gaseous VCl3(SMe), name: trichloro(methanethiolato)vanadium / ωB97M-V without VV10//ωB97X-D3(BJ) (remark: not checked against measurements) / mean static electronic polarisability: 17.4 Å3
PhEt adsorbed on Ru(0001), PhEt: ethylbenzene / detailed balance with unit sticking on rev-vdW-DF2 (remark: this method missed its lab check on binding energies) / log10(k<sub>d</sub>/s⁻¹) for desorption at 200 °C: -9.9 / log10(k<sub>d</sub>/s⁻¹) for desorption at 300 °C: -5.0 / log10(k<sub>d</sub>/s⁻¹) for desorption at 400 °C: -1.6
Cu<sub>2</sub>O(100) with 5.6 bridging OH/nm² (model of native copper oxide), reaction O-H* + Ti(NMe2)4 → O-Ti(NMe2)3* + HNMe2 (Ti(NMe2)4 = tetrakis(dimethylamido)titanium), 1.43 nm² cell / rev-vdW-DF2//r2SCAN+rVV10 (remark: r2SCAN+rVV10 missed its lab check on barriers) / transition-state energy relative to the adsorbed state: 0.25 eV / ΔE<sub>TS</sub> (vs. separated reactants): -0.65 eV
a-In–Ga–Zn–O with cation ratio In:Ga:Zn = 1:3:6, O atom (bonded to 1 Ga and 2 Zn; to 1 Ga and 3 Zn without the defect; 3.70 Å from the defect) at an O vacancy holding two H (charge +2; as one H on metal and a hydroxyl; the missing O was bonded to 1 In, 1 Ga and 1 Zn; nearest metals Ga at 2.1 Å, Zn at 2.5 Å, In at 2.7 Å, Zn at 3.3 Å and Ga at 3.5 Å) / r²SCAN (remark: not checked against measurements; a learned potential made the glass; without the cell's charged background, about 0.2 eV higher per unit of positive charge; with the core hole its sign may differ) / initial-state ΔBE(O 1s) vs. the O mean in the defect-free film: -0.12 eV / ΔE<sub>B</sub>(O 1s, initial state) with respect to the same site in the defect-free cell: 0.09 eV
amorphous Si2N2O with 1.7 NH2, 3.4 OH and 3.4 NH per nm², C atom (in C5HF6O2, which has no bond to the surface; bonded to H and 2 C) of reacted hexafluoroacetylacetone (enol) (split into C5HF6O2 (with no bond to the surface) and H (on N)), coverage 0.85 per nm² / r2SCAN+rVV10 (remark: one small patch, and a learned potential made the glass; the surface is metastable, as it has a lower form; other products may be lower) / interatomic distance between bonded C and H atoms: 1.08 Å / shortest C–C bond length: 1.39 Å / longest C–C bond length: 1.41 Å / height along the surface normal, measured from the adsorbate-free slab's topmost heavy atom: 1.8 Å
H interstitial in amorphous In-Ga-O (In:Ga = 1:5), mean over sites / HSE06 + transition-state theory with r2SCAN prefactors (remark: a learned potential made the glass; not checked against measurements) / log10 proton-transfer rate constant (s⁻¹) at 100 °C, O–H···O → O···H–O, lowest-barrier hop, q = +1: 3.0 / log10 proton-transfer rate constant (s⁻¹) at 250 °C, O–H···O → O···H–O, lowest-barrier hop, q = +1: 5.9 / log10 proton-transfer rate constant (s⁻¹) at 400 °C, O–H···O → O···H–O, lowest-barrier hop, q = +1: 7.5
amorphous InGaZnO4 (cooled at 270 K/ps), Ga atom (neighbours O at 1.83, 1.83 and 1.84 Å; H at 1.64 Å; nearest metal Zn at 2.93 Å; 1.64 Å from the defect) at an O vacancy holding one H (charge +1; as H on metal; the missing O was bonded to 1 Ga and 3 Zn; nearest metals Ga at 1.8 Å, Zn at 2.1 Å, Zn at 2.3 Å, Zn at 2.8 Å and Zn at 2.9 Å) / HSE06 ΔSCF on r2SCAN geometries (remark: not checked against measurements; a learned potential made the glass; without the cell's charged background, about 0.2 eV higher per unit of positive charge) / ΔBE(Ga 2p) relative to the Ga mean in the defect-free film: -0.15 eV
clean (111) facet of Cu, reaction [C4H9O3P]H* + Hf(MeCp)2Me(OMe) → [C4H9O3P]Hf(MeCp)2(OMe)* + CH4 (Hf(MeCp)2Me(OMe) = methoxo(methyl)bis(methylcyclopentadienyl)hafnium) at a full inhibitor layer of butylphosphonic acid (bound by BuPO3H2 → PC4H10O3* + ½ H2; 5.4 per nm²), 1.48 nm² cell, gas at 10 Pa / transition-state theory on r2SCAN+rVV10 (remark: not checked against measurements; from a constrained structure, not a true saddle; with estimated vibrations) / log10 of the prefactor of the reaction from the adsorbed state in s⁻¹ at 250 °C: 12.7 / log10(k/s⁻¹) from the adsorbed state at 250 °C: -35.2
gaseous InMe(PH3), name: methyl(phosphine)indium / ωB97M-V without VV10//ωB97X-D3(BJ) / electric dipole moment: 1.72 D
amorphous Si<sub>3</sub>N<sub>4</sub> with surface densities of 4.3 NH<sub>2</sub> and 4.3 NH per nm², reaction Mo(CO)6 → Mo(CO)5* + CO at a full inhibitor layer of hexafluoroacetylacetone (enol) (bound by Hhfac + NH2* → C5HO2F6* + NH3; 1.7 per nm²), 1.16 nm² cell, gas at 10 Pa / transition-state theory on optB88-vdW//r2SCAN+rVV10 (remark: not checked against measurements; its edge-sharing tetrahedra may be unusually reactive; one patch of a glass that a learned potential made; the slab has a lower form; with estimated vibrations) / log10(k/s⁻¹) from the adsorbed state at 250 °C: -7.3
an isolated pair of neutral K and As atoms, lowest electronic state found, head-on collision, by centre-of-mass energy / scalar-relativistic CCSD(T) (remark: not checked against measurements) / r<sub>min</sub> at 1 eV: 2.239 Å / r<sub>min</sub> at 3 eV: 1.972 Å / r<sub>min</sub> at 10 eV: 1.618 Å / r<sub>min</sub> at 30 eV: 1.327 Å / r<sub>min</sub> at 100 eV: 1.031 Å / r<sub>min</sub> at 300 eV: 0.762 Å
amorphous In-Ga-Zn oxide (In:Ga:Zn = 2:2:1), H atom (neighbours Ga at 1.75 Å (which has 4 O), Zn at 1.85 Å (4 O), In at 2.04 Å (5 O); nearest O at 2.40 and 2.49 Å) at interstitial H (charge -1; as H on metal; nearest metals Ga at 1.8 Å, Zn at 1.9 Å, In at 2.0 Å, Ga at 3.3 Å and Zn at 3.7 Å) / LAK on r2SCAN geometries (remark: such values missed their lab check, which had only other elements; a learned potential made the glass; usually not the lowest form at this charge) / NQCC C_Q for ²H: -0.035 MHz / η<sub>Q</sub>: 0.56
gas-phase ion-pair dissociation e⁻ + NbOF<sub>2</sub> → NbOF⁺ + F⁻ + e⁻ / PBE0-D3(BJ)//ωB97X-D3(BJ) (remark: not checked against measurements) / minimum energy thermochemically required for the reaction at 0 K: 11.04 eV
Hf2=O• dangling bond near the a-HfO<sub>2</sub>/1L MoS<sub>2</sub> interface, 1.2 Å into the amorphous HfO2 from interface 1 / r2SCAN+rVV10 (remark: one site in one model; the same calculation in HSE06 missed its lab check) / (0/-1) charge transition level above the VBM of monolayer MoS<sub>2</sub>: 0.14 eV
α-cristobalite SiO2(101) with 4.9 single silanols per nm², C atom (in C5H5Mg; bonded to H, 2 C and Mg; one of 5 alike) of the adsorbed product of the step O-H* + MgCp2 → O-Mg(C5H5)* + CpH, coverage 0.61 per nm² / r2SCAN on r2SCAN+rVV10 geometries (remark: the product may have lower forms) / Q<sub>Bader</sub> of C (ground state): -0.21 e / Bader atomic charge q(C) in the core-hole final state, hole charge counted: -1.27 e / adsorbate's uptake of Bader electrons in response to core ionisation (overstates the charge transfer): 0.06 / range of initial-state C 1s core-level shifts among like atoms (max − min): 0.11 eV
SiH on O-precovered Mo(110) (10.7 O/nm²), 1.12 nm² cell / rev-vdW-DF2 (remark: the layer has a lower arrangement that the search missed) / Bader charge on the adsorbate (net): -0.11 e / change in surface work function after adsorption: 0.06 eV / highest adsorbate normal-mode frequency (harmonic approximation): 2120 1/cm
bulk In2O3 (Ia-3), etch reaction 1/2 In2O3(s) + 3 H(Me2amd)(g) → In(Me2amd)3(g) + 1.5 H2O(g) (Me2amd = N,N'-dimethylacetamidinate) / HSE06-D3(BJ)//r2SCAN+rVV10 (remark: only r2SCAN+rVV10 has a lab check's verdict) / overall reaction energy per atom removed: 1.09 eV
Ge–Ge oxidation by H<sub>2</sub>O<sub>2</sub>(aq) in the GeH(GeH<sub>3</sub>)F-GeH<sub>3</sub> cluster model of Ge, 3 further explicit waters, etchant at 1 mol/L, multistep oxidation / ωB97M-V/SMD//B3LYP-D4 (remark: this method missed its lab check; ωB97M-V's barriers for Ge and SiGe are far above those from measured etch rates) / in vacuo electronic energy contribution to the free energy of activation at 25 °C: 54.8 kJ mol⁻¹ / continuum solvation component of the Gibbs free energy barrier at 25 °C: 24.3 kJ mol⁻¹ / zero-point energy contribution to the Gibbs free energy of activation at 25 °C: 0.7 kJ mol⁻¹ / thermal enthalpy contribution to the Gibbs free energy of activation at 25 °C: 0.7 kJ mol⁻¹ / contribution of the entropy of activation to ΔG‡ at 25 °C (−TΔS‡): 52.1 kJ mol⁻¹
gas-phase reaction HfCp2Cl2 + cyclo[OSiH2OSiH2OSiH2] → Hf(OSiH2OSiH2OSiH2Cl)Cp2Cl, second reactant: a molecular model of a siloxane ring of three Si; surface modeled: silica / r2SCAN-D4//ωB97X-D3(BJ) (remark: not checked against measurements) / enthalpy of activation at 298 K (singlet pathway, from separated reactants): 97.0 kJ mol⁻¹
Ga<sub>2</sub>O<sub>3</sub> in the amorphous state, Ga atom (bonded to 5 O; 3.71 Å from the defect) at interstitial H (charge -1; as H on metal; nearest metals Ga at 1.5 Å, Ga at 2.9 Å, Ga at 2.9 Å, Ga at 3.0 Å and Ga at 3.3 Å) / r²SCAN (remark: such values missed their lab check; a learned potential made the glass; usually not the lowest form at this charge; the sign means little, as η is near 1) / gallium-71 quadrupolar coupling C_Q: -23.2 MHz / η<sub>Q</sub>: 0.92
non-crystalline Al<sub>2</sub>O<sub>3</sub> with 7.2 surface OH groups per square nanometer, reaction O-H* + MoOCl4 → O-MoOCl3* + HCl at a full inhibitor layer of (dimethylamino)trimethylsilane (bound by SiMe3(NMe2) + H* → SiC3H9* + C2H7N; 2.7 per nm²), less one molecule per cell,, 1.11 nm² cell, gas at 10 Pa / transition-state theory on rev-vdW-DF2//r2SCAN+rVV10 (remark: not checked against measurements; one patch of a glass that a learned potential made; the slab has a lower form; with estimated vibrations) / log10 of the net turnover frequency in s⁻¹ at 250 °C, neglecting competing reactions: 4.1 / log10 of the net turnover frequency in s⁻¹ at 400 °C, neglecting competing reactions: 3.5 / log10 of the net turnover frequency in s⁻¹ at 550 °C, neglecting competing reactions: 2.8
H<sub>2</sub>F<sub>3</sub>⁻-mediated Si–N bond breaking in the SiF<sub>3</sub>-NHSiH<sub>3</sub> cluster model of silicon nitride in water, 3 further explicit waters, etchant at 1 mol/L, associative path / ωB97M-V/SMD//B3LYP-D4 (remark: this method missed its lab check) / ΔE(IM3, adduct) relative to separated reactants: -146.9 kJ mol⁻¹ / relative electronic energy of the H-transfer transition state TS4 (separated reactants as zero): -117.0 kJ mol⁻¹ / electronic energy of INT4 (adduct) relative to the separated reactants: -131.0 kJ mol⁻¹ / electronic energy ΔE of transition state 5 (Si–N scission) with respect to the free reactants: -92.1 kJ mol⁻¹ / ΔE<sub>el</sub>(separated reactants → product complex): -131.0 kJ mol⁻¹
YAl<sub>3</sub>N<sub>4</sub> (Cm), ruthenium-on-aluminum substitution (RuAl), an ordered alloy, on the 2a site with 4 N neighbours at a mean 1.95 Å, with the pure elements as reservoirs / r2SCAN with HSE06 band edges (remark: not checked against measurements) / ΔH<sub>f</sub> (E<sub>F</sub> = E<sub>VBM</sub> + E<sub>g</sub>/2): 5.11 eV / stable charge state q at midgap E<sub>F</sub>: 1 e
a-InZnO (In:Zn = 1:3), O atom (bonded to 2 In and 2 Zn at 2.00 to 2.34 Å), defect-free, quenched sample 4 / r2SCAN with semicore states (remark: such values missed their lab check; a learned potential made the glass) / ¹⁷O quadrupolar coupling constant C_Q: -1.57 MHz